Formula; Space group; Functional; Formation energy [eV/atom]
hexagonal Bi2 Cr1 Ti6; P-62m, No. 189; r2SCAN; -0.1
tetragonal Hf1 Ni3 Pt4; I4/mmm, No. 139; r2SCAN; -0.5
Hf3Zr3CuSb2; P-62m; r2SCAN; -0.5
In2VBr4; Pbam; r2SCAN+U+rVV10; -0.9